Computed values

At the r2SCAN+rVV10 level, Zr6NiGa2 (P-62m) shows an electronic DOS in a window of about ±0.4 eV centered on the Fermi energy of 0.999 states/eV per atom.
According to DFT (r2SCAN), Sr2Cu3S3O2 (Imm2) has an electronic DOS in a window of about ±0.4 eV centered on the Fermi energy of 0.429 states/eV per atom.